Ti2VGa2 (P4/mbm) by DFT-r2SCAN (remark: metallic, and in good metals electrons carry most of the heat) => Pugh ratio (K/G) 1.38, vl 6.46 km/s, transverse speed of sound 3.92 km/s, vm 4.33 km/s, Debye characteristic temperature 513 K, lower limit of lattice thermal conductivity 1.3 W m-1 K-1